First-principles data

r²SCAN gives N on O's site in amorphous In-Ga-Zn oxide (In:Ga:Zn = 3:2:1) (at an O site originally bonded to Ga at 1.86 Å, Ga at 1.95 Å, In at 2.15 Å, Fermi level at the conduction band minimum, against ½N2 and ½O2) (remark: a learned potential made the glass; not checked against measurements, and a related check on crystals missed; one site in one model) an E<sub>f</sub> (q = +1) of 4.92 eV and an E<sub>f</sub> (q = -1) of 4.04 eV.
RPBE gives the Σ83 (735)[11-2] symmetric tilt grain boundary in fcc Ag (remark: not checked against measurements) a work of separation of 0.88 J m-2.
rev-vdW-DF2 gives CCHCHC(C)CCHO/Ru(0001) a shortest interfacial C–Ru bond, adsorbate C to surface Ru of 1.96 Å, a shortest interfacial O–Ru bond, adsorbate O to surface Ru of 2.11 Å, a maximum C-C bond length within the adsorbate of 1.48 Å and a C–O bond length in the adsorbate of 1.28 Å.
r²SCAN ΔSCF gives an O atom (neighbours In at 2.05 Å (which has 4 O), In at 2.05 Å (5 O), In at 2.07 Å (5 O)) in a-In–Ga–Zn–O with cation ratio In:Ga:Zn = 10:1:1 (melt-quench model no. 3, without defects) (remark: not checked against measurements; a learned potential made the glass) an O 1s BE shift vs. mean O BE of the defect-free film of 0.07 eV.
r²SCAN+rVV10 gives a rocksalt SrO/BaO (110) superlattice (2 and 2 cation planes in turn, stress-free, space group Pmmn) (remark: not checked against measurements) an average Sr bond length of 2.607 Å, a shortest Sr bond length of 2.570 Å, a CN_eff(Sr) of 5.9, a max. Sr displacement from ideal site of 0.05 Å, an average Ba bond length of 2.719 Å and a shortest Ba bond length of 2.672 Å.
PBE0-D3(BJ)/SMD//B3LYP-D4 with no outer waters gives the aqueous equilibrium [Zn(H2O)6]²⁺ + NO2⁻ ⇌ [Zn(NO2)(H2O)4]⁺ + 2 H2O (ligand, in any protonation state: nitrite) (remark: the same calculation in ωB97M-V/SMD missed its lab check; the method's mean absolute error on like measurements is 8.8 log units) a lg K for complex formation at 25 °C of 4.7.
transition-state theory on optB88-vdW//r²SCAN+rVV10 predicts that the reaction RuO4 → RuO3* + O* at a full inhibitor layer of hexafluoroacetylacetone (enol) (bound by Hhfac → C5HO2F6* + ½ H2; 2.7 per nm²), less one molecule per cell, on bare copper(111) (1.48 nm² supercell, gas pressure 10 Pa) (remark: not checked against measurements; an unconfirmed saddle; the inhibitors move aside, over an unknown barrier; with estimated vibrations) has an activation energy of the reaction from the adsorbed state, from the local Arrhenius slope at 250 °C of 0.70 eV, a log10 of the forward rate constant from the adsorbed state (s⁻¹) at 250 °C of 6.4, a lg(k<sub>rev</sub>/s⁻¹), T = 250 °C of 11.3 and a log10 of the gross forward rate per site in s⁻¹ at 250 °C, not corrected for the reverse reaction of 4.3.
ωB97M-V//ωB97X-D3(BJ) predicts that O⁻ formation from gaseous TiOF by electron-induced ion-pair dissociation, leaving TiF⁺ (remark: not checked against measurements; unsure, as CCSD(T) disagrees) has a minimum energy thermochemically required for the reaction at 0 K of 12.06 eV.